compound	space group	case	functional	result
SrCrReO6	P312	(0001) surface	the study of adsorption in HSE06 (starting from r2SCAN's structures)	adsorption energy of CO by HSE06 -0.27 eV
Rh3Ge4	Pnma	(211) face	r2SCAN	work function 4.67 eV
V5AlC2	Immm	(103) face	r2SCAN	surface energy 2.63 J/m2
Hf5O2N5	C2/m	interstitial H	r2SCAN	binding energy of one added H atom -0.45 eV; volume that one added H atom takes up 2.3 Å³; change of the cell's net moment with one H atom added 0.00 μB
SrRhSb	Pnma	-	r2SCAN	bulk modulus 72 GPa
Mg15CdZn16S32	I-4m2	-	r2SCANh	volume 21.2 Å³/atom
LaY11In12S36	Pm	-	HSE06+D3	calculated band gap 3.05 eV
Mg14CdAl	P-6m2	-	r2SCAN	density 2.28 g/cm³; energy above competing phases 14 meV/atom; cohesive energy 1.80 eV/atom; states at Fermi level 0.36 per eV per atom